Simulation summary

monoclinic La1 Na1 Ni1 O6 Ru1 (space group Pc), element: Na by r2SCAN+U → average voltage for complete sodium deintercalation 4.30 V
monoclinic Na1 Ni1 O6 Ru1 Y1 (space group P2₁), element: Na by r2SCAN+U → average voltage for complete sodium deintercalation 3.69 V